crystal  space group  functional  remark  electron band mass [m_0]
Ba2Ag2SeTeH2  P4mm  MN12-L  -  0.27
NaBiHf2O6  Imm2  DFT-r2SCAN  -  0.61
rhombohedral InAlO₃  R32  vdW-DF  -  0.28
triclinic FrRuCl₂F₄  P-1  HSE12  not the ground state; doubtful  2.83
monoclinic ordered Ba₀.₅Sr₀.₅Zn₂O₃  C2/m  TASK  -  0.35
monoclinic ordered Sr₀.₅Ca₀.₅PbTe₀.₅Se₀.₅S  Pm  DFT (LDA)  -  0.22
tetragonal Mg₃BN₃  P4/mmm  DFT-HSE06  -  0.32
ZnSc4P4S  R3m  DFT-PBEsol  -  3.60
monoclinic LiCuGa₂Se₂S₂  C2  DFT (LDA)  -  0.15
rhombohedral Pb₃SnS₃Se  R3m  HLE17  doubtful  0.21
tetragonal LaAgMoWO₈  I-4  r2SCAN+rVV10  -  2.12
tetragonal ordered Sr₀.₅Ca₀.₅S₃  P-4  r2SCAN+D3(BJ)  -  0.61
trigonal RbKPtC₂  P3m1  DFT-PBEsol  -  0.26
trigonal Sn₂PtS₆  P-3m1  DFT-r2SCAN  -  0.46
cubic NbPtTl  F-43m  DFT-HSE06  -  0.73
orthorhombic Cd₂MgS₂Te  Imm2  DFT-PBEsol  -  0.14